Calculated properties

| Compound | Case | Method | Remark | ¹¹⁵In quadrupolar coupling constant C_Q [MHz] |
|---|---|---|---|---|
| low-density amorphous InGaZnO4 (5.53 g/cm³) | In atom (bonded to 5 O and 1 H; to 6 O without the defect; 2.15 Å from the defect) at an O vacancy holding two H (charge 0; as two H on metals; the missing O was bonded to 2 In, 1 Ga and 1 Zn; nearest metals Ga at 1.7 Å, Zn at 2.1 Å, In at 2.5 Å, In at 2.8 Å and Ga at 2.9 Å) | LAK on r2SCAN geometries | such values missed their lab check, which had only other elements; a learned potential made the glass | 142 |